First-principles data

Q: What does HSE06 give for the Sc_Hf–In_Hf center in m-HfO2 (charge -1, spin 1/2, about C1 symmetry, nucleus: Hf with 7 O at 2.02 to 2.28 Å, 4.63 Å from the atom with the most spin) (remark: a lower, rearranged state exists; the isotropic part lacks core polarization)?
A: The ¹⁷⁷Hf A-tensor eigenvalue of smallest magnitude is 6.70 MHz, the ¹⁷⁷Hf principal hyperfine coupling constant (middle by magnitude) is 6.79 MHz and the ¹⁷⁷Hf principal hyperfine coupling constant (largest in magnitude) is 9.36 MHz.